PBE predicts that CsCl-type LiAg in Pm-3m (-2% uniaxial strain along [110]) has a computed band gap E_g of 0.0 eV.

HSE06 predicts that GaInCu₂O₄ in P3̄m1 has a computed band gap E_g of 1.9 eV.